Simulation summary

formula, space group, system, functional, remark, ¹⁷O principal hyperfine coupling constant (smallest in magnitude) [MHz], oxygen-17 hyperfine interaction tensor eigenvalue with the middle absolute value [MHz], ¹⁷O HFC principal value A_ii (greatest in magnitude) [MHz], core correction A_1c to the ¹⁷O Fermi-contact hyperfine coupling [MHz]
HfO2, Pca21, "F on O's site next to Sc on Hf's site, charge +1, spin 1/2, on the O site with 3 Hf at a mean 2.10 Å, about C1 symmetry, nucleus: O with 4 Hf at 2.14 to 2.24 Å, 2.69 Å from the atom with the most spin", HSE06, "a lower, rearranged state exists; the electron may be partly the host's own", 1.10, 1.12, -12.7, 3.57
sapphire (Al2O3), -, "Ga incorporated on the Al sublattice neighboring the Al vacancy, charge 0, spin 3/2, about C1 symmetry, nucleus: O with 4 Al at 1.86 to 2.07 Å, 5.56 Å from the atom with the most spin", HSE06, a state with opposed spins is lower; the ground state is unsure, -3.26, -3.34, -29.2, 7.05
rutile TiO2, P42/mnm, "Pd incorporated on the Ti sublattice, charge -2, spin 1, about D2h symmetry, nucleus: O with 2 Ti at 1.86 Å and 1 Pd at 2.16 Å, 2.16 Å from the atom with the most spin, mean of 4 alike", HSE06, -, -23.1, -23.5, -43.8, 5.32
alpha-quartz SiO2, -, "Hf incorporated on the Si sublattice neighboring Hf incorporated on the Si sublattice, charge -1, spin 1/2, about C1 symmetry, nucleus: O with 1 Si at 1.59 Å and 1 Hf at 1.96 Å, 4.62 Å from the atom with the most spin", HSE06, -, -19.4, -19.6, -29.1, 2.12
bixbyite In2O3, Ia-3, "Ge on In's site next to Mg on In's site, charge +1, spin 1/2, on the In site with 6 O at a mean 2.18 Å and the In site with 6 O at a mean 2.19 Å, about C1 symmetry, nucleus: O with 1 Mg at 2.12 Å and 2 In at 2.29 to 2.32 Å, with the most spin", HSE06, "a lower, rearranged state exists", 64.5, 66.6, -279, 99.5
monoclinic ZrO2, P21/c, "Cl on O's site next to Nb on Zr's site, charge 0, spin 1, on the O site with 3 Zr at a mean 2.09 Å, about C1 symmetry, nucleus: O with 3 Zr at 2.14 to 2.22 Å and 1 Nb at 2.18 Å, 2.18 Å from the atom with the most spin", HSE06, -, -0.86, -3.99, 4.15, 1.70
rutile GeO2, -, "N incorporated on the O sublattice neighboring N incorporated on the O sublattice, charge 0, spin 1, about C2h symmetry, nucleus: O with 3 Ge at 1.88 to 1.90 Å, 2.69 Å from the atom with the most spin, mean of 4 alike", HSE06, -, 0.12, 0.52, -3.18, 0.80
HfZrO4, Pc, "Y incorporated on the Hf sublattice, polar orthorhombic phase, Hf and Zr in alternate (001) planes, charge +1, spin 1, about C1 symmetry, nucleus: O with 2 Hf at 2.14 to 2.20 Å, 1 Zr at 2.32 Å and 1 O at 2.36 Å, with the most spin", HSE06, "a lower, rearranged state exists; the defect's images may have set the spin's place", 21.0, 23.6, -127, 43.4